Q: What does ωB97X-D3(BJ) give for the gas-phase oxidative addition IrCl3 + CH3CH2I → Ir(C2H5)Cl3I?
A: The Hirshfeld stockholder charge of the first reactant's iridium atom is 0.28 e, the R_C–I (reacting bond in reactant 2) is 2.13 Å, the Mayer bond order (MBO) of the reactive C–I bond in the second reactant is 1.03 and the q(C) (Hirshfeld, reacting atom of reactant 2) is -0.08 e.

Q: What does ωB97X-D3(BJ) give for the oxidative addition reaction Ir(CH2CHCH2)(CO)3 + HI → IrH(CH2CHCH2)I(CO)3 in the gas phase?
A: The Hirshfeld stockholder charge of the first reactant's iridium atom is 0.07 e, the R_I–H (reacting bond in reactant 2) is 1.61 Å, the Mayer bond order (MBO) of the reactive I–H bond in the second reactant is 0.99 and the Hirshfeld charge of the iodine atom in the second reactant is -0.06 e.

Task: estimate the ωB97X-D3(BJ) result for the gas-phase oxidative addition Ir(acac)(cod) + CH4 → IrH(acac)(CH3)(cod) (acac: acetylacetonate, cod: 1,5-cyclooctadiene).
Answer: Hirshfeld stockholder charge of the first reactant's iridium atom 0.20 e, R_C–H (reacting bond in reactant 2) 1.10 Å, Mayer bond order (MBO) of the reactive C–H bond in the second reactant 1.00 and Hirshfeld charge of the carbon atom in the second reactant -0.17 e